First-principles data

With DD-RSH-CAM, we obtain for an interstitial Ar atom in α-MoO3 in Pnma (remark: the guest may have taken a host atom's site) a minimum Ar–Mo interatomic distance in charge state -1 of 2.61 Å.